tetragonal Ba₂PbTi₃O₉ [P4/mmm, #123] / PBE / electron effective mass 0.61 m_e